Computed values

formula, space group, system, functional, remark, result
tetragonal Au₄Si, I4̄2m, -4.5% uniaxial strain along [110], r²SCAN+D3(BJ), -, density of states within about 0.2 eV of the Fermi energy 0.113 states/eV per atom; uniaxial stress σ (positive in tension) -3.049 GPa
tetragonal CuHfP₂, P4/nmm, -, DFT (LDA), "doubtful: the average over energy may be far from the value at the Fermi level itself, and can even change the other way", density of states within about 0.2 eV of the Fermi energy 0.299 states/eV per atom